First-principles data

- Cu5AgSe (P4/mmm): PBEsol density of states within about 0.2 eV of the Fermi level 0.389 states/eV per atom, shear modulus (Hill average) 29.01 GPa, Young's modulus (Hill average) 80.67 GPa, elastic constant C11 142.3 GPa, elastic constant C12 112.9 GPa, elastic constant C13 107.7 GPa
- cubic Sc3Sn (No. 221), on the lattice of Ti3Sn: HSE06 calculated band gap 0.00 eV
- cubic Sr2CoPO6 (No. 225): PBEsol+DMFT largest lasting moment of a d shell in the paramagnet 3.725 μB, largest instantaneous moment of a d shell 3.756 μB
- monoclinic SnTiBr6 (No. 12), on the lattice of SnZrBr6: r²SCAN+D3(BJ) bulk modulus 12 GPa
- rhombohedral Nb2GeSe2 (No. 166), -3.6% uniaxial strain along [1-100]: r²SCAN+D3(BJ) (remark: doubtful: the average over energy may be far from the value at the Fermi level itself, and can even change the other way) density of states within about 0.2 eV of the Fermi level 0.496 states/eV per atom
- C4H16B5NO11 (P1), -0.75% biaxial strain in the (001) plane: HSE06+D3 mean electron effective mass 0.72 electron masses
- rhombohedral PtTi (No. 166): HSE06 density of states within about 0.4 eV of the Fermi level 0.925 states/eV per atom
- AlHf2NbO8 (I-4m2): HSE06 calculated band gap 4.15 eV
- Co3AgPd2Sb6 (R-3): PBEsol+DMFT largest lasting moment of a d shell in the paramagnet 0.232 μB, largest instantaneous moment of a d shell 1.356 μB, mass enhancement of the quasiparticles 1.290
- monoclinic SnGe2Si3N8 (No. 6): r2SCAN mean electron effective mass 0.37 electron masses
- rhombohedral K5CuAs2 (No. 166): HSE06 formation energy -0.40 eV per atom
- cubic Cs2LiRuC6N6 (No. 225): PBEsol formation energy -0.11 eV per atom